Computed values

| Crystal | Symmetry | Theory | Calculated smallest direct gap [eV] |
|---|---|---|---|
| CsCaCl3 | P63/mmc | HSE06 | 6.70 |